Simulation summary

At the r²SCAN level, ordered Mo0.5W0.5Si2 [Cmmm] (on the lattice of MoWGe4) shows a lowest Γ-point phonon frequency excluding acoustic modes (imaginary reported as negative) of 144.9 cm-1.